[GGA-PBEsol] BaFeF₄ [Cmc2₁], Cu substitutional on Fe (CuFe), 1 in 4: net spin moment of the cell = 13 μB, largest spin moment on one atom = 3.747 μB
[GGA-PBEsol] MgTe [Cmc2₁], Bi substitutional on Te (BiTe), under +1.5% of biaxial strain in the (10-10) plane, 1 in 16: net spin moment of the cell = 1 μB, largest spin moment on one atom = 0.209 μB
[LDA] GaAl₂N₃ [P-3m1], neutral native N interstitial (Nᵢ), 24-atom cell: net spin moment of the cell = 1 μB, largest spin moment on one atom = 0.115 μB
[HSE06] ordered PbS₀.₇₅Se₀.₂₅ [R-3m], neutral missing Se atom (VSe), 32-atom cell (remark: doubtful): net spin moment of the cell = 0.029 μB